| Compound | Symmetry | Method | Result |
|---|---|---|---|
| CaCu5 | P6/mmm | DFT (r2SCAN) | solar absorptance of a flat surface 27 %; −ε′/ε″ (800 nm) 1.72; reflectance (800 nm) 83 %; T_vis (daylight, 10 nm thick film) 37 %; reflectivity difference ΔR between polarisations at λ = 800 nm 16 points; middle principal plasma frequency normalised by the highest 0.68 |
| AgI3 | R-3m | r2SCAN+rVV10 | ΔHf -0.10 eV per atom |